DFT results

compound, symmetry, theory, result
Li7PaO6, P1, r²SCAN, me* at 17° from a 31 m₀; electron effective mass at 16° from the normal to the ac plane 42 m₀
K3AcNb2O8, "P-3m1, no. 164", r²SCAN, electron mass m* in the basal (ab) plane 0.53 m₀; electron effective mass along c 0.72 m₀
Al2SnS4, "Cccm, no. 66", r²SCAN, effective electron mass in the b direction 0.50 m₀; electron effective mass along c 0.51 m₀; effective electron mass in the a direction 4.7 m₀
Cr2ReO6, "P4_2/mnm, no. 136", r2SCAN+U, electron mass m* in the basal (ab) plane 0.82 m₀
C4H8ClN, "P2_1/c, no. 14", r2SCAN+rVV10, me* at 7° from a 1.3 m₀; electron effective mass along a direction 7° from the reciprocal axis c* 3.8 m₀; effective electron mass in the b direction 3.9 m₀
ReH6Cl12, "P-1, no. 2", r2SCAN+rVV10, me* at 3° from a 3.7 m₀; effective electron mass at 9° to the c direction 33 m₀
Ag2CuPdCl6, "P1, no. 1", r2SCAN+rVV10, conduction-band effective mass at 19° from [1−1−1] 3.4 m₀; effective mass of electrons at an angle of 11° to the crystallographic b axis 6.5 m₀
C2H8N4O4Se, "P-1, no. 2", r2SCAN+rVV10, conduction-band effective mass at 7° from [110] 1.6 m₀; conduction-band effective mass at 3° from [1−10] 5.7 m₀; electron effective mass along a direction 3° from the reciprocal axis c* 9.8 m₀
K2WCl4F2, C2/m, r2SCAN+U+rVV10, effective electron mass in the a direction 11 m₀; effective electron mass in the b direction 26 m₀
SrTe3, "P-42_1m, no. 113", r2SCAN+rVV10, electron mass m* in the basal (ab) plane 0.39 m₀; electron effective mass along c 0.64 m₀
Tl2InGaCl6, "R-3, no. 148", r2SCAN+rVV10, electron mass m* in the basal (ab) plane 0.46 m₀; electron effective mass along c 0.71 m₀
LaB2O4Br, "P-1, no. 2", r²SCAN, effective electron mass at 3° to the c direction 39 m₀
ZnGaCrO4, Imma, r2SCAN+U, electron effective mass along c 0.34 m₀; effective electron mass in the b direction 0.34 m₀; effective electron mass in the a direction 0.36 m₀
RbNa2SbF6, "R3, no. 146", r²SCAN, electron mass m* in the basal (ab) plane 1.3 m₀; electron effective mass along c 0.65 m₀
KRhHCl6, "P1, no. 1", r2SCAN+rVV10, conduction-band effective mass at 10° from [11−1] 1.3 m₀; conduction-band effective mass at 7° from [111] 1.7 m₀; conduction-band effective mass at 3° from [1−10] 16 m₀
Sr4GaRuO8, "Cmmm, no. 65", r²SCAN, effective electron mass in the a direction 5.8 m₀; electron effective mass along c 6.7 m₀; effective electron mass in the b direction 8.5 m₀